DFT results

With r2SCAN, we obtain for orthorhombic Ru2RhGa3 in Cmmm, orthorhombic a B_0 of 222 GPa.